First-principles data

v2-sregTM gives Hf substituting for Ta in MgTaRu2 in Fm-3m (12.5% Hf) an average DOS within approximately ±0.4 eV of the Fermi level of 0.750 states/eV per atom.